Formula	Space group	Case	Functional	Remark	Result
HfZr<sub>3</sub>	Pmm2, #25	-	r²SCAN	doubtful	avg. Fermi velocity v<sub>F</sub> 3.462 10⁵ m/s
YZrB4	P6/mmm	1 + 1 superlattice	RPA@r2SCAN	-	formation energy from the elements -0.86 eV/atom